{"formula": "palladium (001) surface", "sg": "Fm-3m", "case": "slab thickness = 7.8 Å", "experimental value": "Pd (fcc, Fm-3m): mean surface energy = 2.1 J/m²", "xc": "MEAM (force field)", "specific surface energy [J/m²]": 1.73}
{"formula": "MgZn3S2Te2", "sg": "P3m1", "case": "(11-20) surface, 4.2 Å film", "xc": "PET-OMAD-S+D3(BJ) (machine-learned potential)", "specific surface energy [J/m²]": 0.53}
{"formula": "FeSi2", "sg": "Fm-3m", "case": "(111) surface, 12.4 Å film", "xc": "RPBE", "remark": "doubtful: it includes the strain energy of another functional's geometry", "specific surface energy [J/m²]": 1.22}
{"formula": "Ni2In3 (0001) surface", "sg": "P-3m1", "case": "slab thickness = 16.1 Å", "xc": "PET-OMAD-S (machine-learned potential)", "specific surface energy [J/m²]": 1.19}